DFT results

At the MACE-MPA-0 (machine-learned potential) level, Hf2Zr2SO5 in P1, triclinic (remark: doubtful: the cell and its end members may not have kept one structure) shows an energy of mixing from HfZrS3 and HfZrO3 in the C2/m structure of -44.89 meV/atom.